Simulation summary

[r2SCAN+rVV10] LaCoZn intermetallic (P-62m), (10-10)-oriented surface, film 6.1 angstroms in thickness (remark: doubtful): mean density of states in a window of roughly ±0.2 eV centred on EF = 0.652 states/eV per atom
[HSE06 hybrid DFT] Ca2Fe2Ge2N (C2/m), (010) surface, 9.8 Å film: mean density of states in a window of roughly ±0.2 eV centred on EF = 0.285 states/eV per atom